F⁺ elimination from C2F3I⁺ in vacuum to yield CF2CI, parent molecule: trifluoroiodoethylene by ωB97M-V//ωB97X-D3(BJ) (remark: not checked against measurements) -> fragmentation energy at 0 K 13.20 eV
the gas-phase dissociation SiF2I2⁺ → SiF2I⁺ + I by ωB97M-V//ωB97X-D3(BJ) (remark: not checked against measurements) -> fragmentation energy at 0 K 1.39 eV
dissociation of gaseous RuBr(CO)3⁻ into RuBr(CO)2⁻ and CO by ωB97M-V//ωB97X-D3(BJ) (remark: not checked against measurements; unsure, as CCSD(T) disagrees) -> fragmentation energy at 0 K 1.24 eV
the gas-phase dissociation AsF4⁻ → AsF3⁻ + F by ωB97M-V//ωB97X-D3(BJ) (remark: not checked against measurements) -> fragmentation energy at 0 K 5.21 eV
Br atom loss from the rearranged gas-phase MnOBr⁺ ion to give MnO⁺ by ωB97M-V//ωB97X-D3(BJ) (remark: not checked against measurements; spin-contaminated) -> fragmentation energy at 0 K 2.20 eV
the gas-phase dissociation GeHMe⁻ → GeMe + H⁻ by ωB97M-V//ωB97X-D3(BJ) (remark: not checked against measurements) -> fragmentation energy at 0 K 2.83 eV
gas-phase dissociation Mo(OMe)4⁺ → Mo(OMe)3 + OCH3⁺ (rearranged) by ωB97M-V//ωB97X-D3(BJ) (remark: not checked against measurements) -> fragmentation energy at 0 K 4.10 eV
gas-phase dissociation AlMe(OH2)⁻ (in loosely held pieces) → Al(OH2) + CH3⁻ by ωB97M-V//ωB97X-D3(BJ) (remark: not checked against measurements; a structure keeps a stray imaginary mode; more diffuse functions might bind the anion more; the ion is at best metastable; a dipole-bound anion wouldn't show in this basis) -> fragmentation energy at 0 K 2.91 eV
gas-phase reaction BCl3(AsH3)⁻ (weakly bound complex) → BCl2(AsH3)⁻ + Cl by ωB97M-V//ωB97X-D3(BJ) (remark: not checked against measurements) -> fragmentation energy at 0 K 5.32 eV
gas-phase dissociation Te(NH2)(NEtMe)⁺ → Te(NH2) + NEtMe⁺ (rearranged) by ωB97M-V//ωB97X-D3(BJ) (remark: not checked against measurements; the ion is at best metastable) -> fragmentation energy at 0 K -0.16 eV
the gas-phase dissociation C7F8⁻ → C7F7 (SMILES F[C](F)c1c(F)c(F)c(F)c(F)c1F) + F⁻, parent molecule: octafluorotoluene by ωB97M-V//ωB97X-D3(BJ) (remark: not checked against measurements) -> fragmentation energy at 0 K 2.51 eV
gas-phase dissociation SiEt2⁺ → SiEt⁺ + C2H5 by ωB97M-V//ωB97X-D3(BJ) (remark: not checked against measurements) -> fragmentation energy at 0 K 2.06 eV